Computed values

| crystal | symmetry | system | theory | remark | substitution energy [eV] |
|---|---|---|---|---|---|
| AlAs | P42/mnm | Si substituting for As, 1 in 16 | optB88-vdW | doubtful: it includes the strain energy of another functional's geometry | 2.0 |
| MgCd7SSe7 | P3m1 | Al_Cd (site 6 of 7), 1 in every 21 substituted | PET-OMat-S (machine-learned potential) | - | -0.1 |